DFT results

| Formula | Symmetry | System | Theory | Result |
|---|---|---|---|---|
| Mg2HfTi2CN4 | No. 71 | - | r²SCAN | theoretical density 6.22 g/cm3; energy above the convex hull of competing phases 93 meV/atom; energy of cohesion 6.00 eV/atom; Fermi-level density of states 0.06 per eV per atom |
| Zr3NbP8 | No. 6 | - | r²SCAN | average volume per atom 16.4 Å3/atom |
| MgGaIO6 | P321 | - | r²SCAN | shear modulus 82 GPa; Young's modulus of elasticity 208 GPa |
| ThCo3 | No. 63 | no spin | r²SCAN | average volume per atom 15.1 Å3/atom |
| ZnTiN2 | No. 156 | - | r²SCAN | theoretical density 5.54 g/cm3; energy above the convex hull of competing phases 44 meV/atom; energy of cohesion 4.95 eV/atom |
| InAl3As4 | Pmn21 | - | HSE | calculated E_gap 2.08 eV |
| Li2ZrO3 | Fddd | O vacancy | r²SCAN, against HSE06's band edges | oxygen-vacancy donor ionization energy (EC − ED) 0.93 eV; acceptor ionization energy 5.41 eV; depth of the deepest CTL from the closest band edge 1.70 eV |
| Li3Ga3As4O12 | No. 18 | - | r²SCAN | K0 45 GPa |
| Ti2AuB3 | No. 164 | (0001) facet | the study of adsorption in HSE06 (starting from r²SCAN's structures) | HSE06 adsorption energy of H 0.24 eV; E_ads of CO (HSE06) -0.40 eV; atomic hydrogen adsorption energy minus CO adsorption energy with the HSE06 hybrid functional 0.64 eV |
| Ti7WN8 | No. 215 | - | r²SCAN | shear modulus 184 GPa; Young's modulus of elasticity 460 GPa |
| Na4Mg2Al20O33F2 | No. 166 | - | r²SCAN | theoretical density 3.13 g/cm3; energy of cohesion 6.06 eV/atom |
| ordered Sr0.75Ca0.25O2 | No. 123 | - | r²SCAN | E_f -2.07 eV/atom |